OH-terminated amorphous HfO₂ (6.7 OH nm⁻²), surface Hf atom (bonded to 6 O, and to F of the adsorbate; 3.1 Å below the adsorbate-free surface's top heavy atom) beside intact adsorbed WF6, adsorbate coverage of 0.84 per nm² by HSE06 ΔSCF on r2SCAN+rVV10 geometries (remark: its lab check passed, but had no case like this; one small patch, and a learned potential made the glass; partly dissociated, with a bond stretched by over 18%; a bond of the surface opens; less sure for a transition metal in a compound) => Hf 4f7/2 BE shift from the substrate signal 0.78 eV